Computed values

the gas-phase ion-pair formation e⁻ + MoCl2Br2 → MoClBr2⁺ + Cl⁻ + e⁻
functional: r²SCAN-D4//ωB97X-D3(BJ)
remark: not checked against measurements
Eth (thermochemical, 0 K): 8.65 eV

gas-phase DI process e⁻ + SnF(NH2)3 → 2e⁻ + SnF(NH2)2⁺ + NH2
functional: ωB97M-V//ωB97X-D3(BJ)
remark: not checked against measurements
Eth (thermochemical, 0 K): 10.68 eV

gas-phase dissociative ionization e⁻ + PH2(OMe) → PH2⁺ + OCH3 + 2 e⁻
functional: r²SCAN-D4//ωB97X-D3(BJ)
remark: not checked against measurements
Eth (thermochemical, 0 K): 13.21 eV

gas-phase dissociative electron attachment e⁻ + Zr(OEt)3 → Zr(OEt)2 + OEt⁻
functional: r²SCAN-D4//ωB97X-D3(BJ)
remark: not checked against measurements; a ground state's spin is unsure
Eth (thermochemical, 0 K): 3.53 eV

the gas-phase dissociative electron attachment e⁻ + CHF2O → HCOF⁻ + F, parent molecule: difluoromethoxy radical
functional: ωB97M-V//ωB97X-D3(BJ)
remark: not checked against measurements
Eth (thermochemical, 0 K): 1.77 eV

the gas-phase dissociative electron attachment e⁻ + WOCl4(NHMe2) → WCl4(NHMe2) + O⁻
functional: ωB97M-V//ωB97X-D3(BJ)
remark: not checked against measurements
Eth (thermochemical, 0 K): 4.01 eV

dissociative electron capture by gaseous WHF5 to give WHF4⁻ and atomic fluorine
functional: B2GP-PLYP-D3(BJ)//ωB97X-D3(BJ)
remark: not checked against measurements
Eth (thermochemical, 0 K): 2.04 eV

reaction H2O2(g) + e⁻ → OH⁺(g) + OH(g) + 2e⁻, parent molecule: hydrogen peroxide
functional: CCSD(T)//ωB97X-D3(BJ)
Eth (thermochemical, 0 K): 14.96 eV

gas-phase electron-impact ion-pair formation N2F4 + e⁻ → NF2⁺ + NF2⁻ + e⁻, parent molecule: tetrafluorohydrazine
functional: r²SCAN-D4//ωB97X-D3(BJ)
remark: not checked against measurements
Eth (thermochemical, 0 K): 11.45 eV

gas-phase dissociative electron attachment e⁻ + PhCN → Ph⁻ + CN, parent molecule: benzonitrile
functional: B2GP-PLYP-D3(BJ)//ωB97X-D3(BJ)
remark: not checked against measurements
Eth (thermochemical, 0 K): 4.91 eV

gas-phase dissociative ionization e⁻ + ZrCl3(StBu) → ZrCl3⁺ + StBu + 2 e⁻
functional: B2GP-PLYP-D3(BJ)//ωB97X-D3(BJ)
remark: not checked against measurements
Eth (thermochemical, 0 K): 11.62 eV

gas-phase reaction e + MoSCl4 → MoSCl3 + Cl⁺ + 2e
functional: ωB97M-V//ωB97X-D3(BJ)
remark: not checked against measurements
Eth (thermochemical, 0 K): 14.96 eV

gas-phase reaction e + MoOClI → MoOCl + I⁺ + 2e
functional: ωB97M-V//ωB97X-D3(BJ)
remark: not checked against measurements; includes a large, rough spin-orbit shift
Eth (thermochemical, 0 K): 13.31 eV

gas-phase dissociative electron attachment e⁻ + BH(OEt) → B(OEt) + H⁻
functional: CCSD(T)//ωB97X-D3(BJ)
remark: not checked against measurements
Eth (thermochemical, 0 K): 1.57 eV

the gas-phase dissociative ionization e⁻ + TiCp(NMe2) → Ti(NMe2) + Cp⁺ + 2 e⁻
functional: B2GP-PLYP-D3(BJ)//ωB97X-D3(BJ)
remark: not checked against measurements; a ground state's spin is unsure
Eth (thermochemical, 0 K): 12.64 eV

the gas-phase ion-pair formation e⁻ + PI3 → PI2⁺ + I⁻ + e⁻
functional: CCSD(T)//ωB97X-D3(BJ)
remark: not checked against measurements
Eth (thermochemical, 0 K): 6.91 eV